Crystal  Space group  Case  Method  Remark  Result
(001) CoPdSi2 surface  #4  t_film = 9.3 Å  GGA-PBEsol  doubtful: it includes the strain energy of another functional's geometry  surface energy 1.5 J/m²
ScGe2NbO8  #82  neutral Nb-on-Ge antisite defect (site 1 of 2), simulation box of 24 atoms  r²SCAN  -  net spin moment of the cell 1 μB; largest spin moment on one atom 0.387 μB
orthorhombic silicon disulfide  -  substitutional In impurity at the Si site, 1-in-16 replacement  PET-OMat-S+D3(BJ) (machine-learned potential)  -  substitution energy 1.6 eV
(10-10) C14 YOs2 surface  #194  t_film = 4.5 Å  r²SCAN  -  density of states within about 0.2 eV of the Fermi level 1.269 states/eV per atom